Computed values

aqueous cleavage of the Si-C bond of Si(OH)3-C≡CH (a cluster model of a low-k film, as made or after a plasma) by HF, associative pathway, 3 additional explicit waters, etchant concentration 1 mol/L; PBE0-D3(BJ)/SMD//B3LYP-D4 (remark: this method missed its lab check); free energy of activation ΔG_act (25 °C, max. rise from reactants or any prior minimum) 82.6 kJ mol⁻¹; log10 k (Eyring, per bond, k in s⁻¹, 25 °C, 1 M etchant) -1.7
the aqueous cleavage of the Ge-Si bond of GeH2(SiH3)-SiH3 (a cluster model of SiGe) by OH⁻, 3 further explicit waters, etchant at 1 mol/L, direct path with no adduct; ωB97M-V/C-PCM//B3LYP-D4 (remark: this method missed its lab check; ωB97M-V's barriers for Ge and SiGe are far above those from measured etch rates); free energy of activation ΔG_act (25 °C, max. rise from reactants or any prior minimum) 116.8 kJ mol⁻¹; log10 k (Eyring, per bond, k in s⁻¹, 25 °C, 1 M etchant) -7.7